{"formula": "ordered NiSe0.25Te0.75", "sg": "P-3m1, No. 164", "case": "P-3m1 order with 50% unlike pairs", "xc": "AM05", "volume [Å³ per atom]": 17.3}
{"formula": "ordered Ga0.8Al0.2As", "sg": "Cm, No. 8", "case": "-2% uniaxial strain along [010]", "xc": "PBE", "volume [Å³ per atom]": 23.6}
{"formula": "PbGe", "sg": "F-43m, No. 216", "xc": "LDA", "volume [Å³ per atom]": 29.3}
{"formula": "CdZnSe2", "sg": "R3m", "xc": "Stillinger-Weber (force field)", "volume [Å³ per atom]": 25.1}